DFT results

1. diamond cubic Si (space group Fd-3m), Se on Si's site next to a vacancy of Si, charge 0, spin 1, about C3v symmetry, nucleus: Se with 3 Si at 2.43 Å, part of the defect, 3.71 Å from the atom with the most spin: r2SCAN on HSE06 geometries (remark: the ground state is unsure; the isotropic part lacks core polarization; in a test radical the isotropic part was over 25% off the all-electron value) isotropic ⁷⁷Se hyperfine coupling a -15.8 MHz, axial ⁷⁷Se hyperfine coupling b (A∥ = a + 2b) 0.39 MHz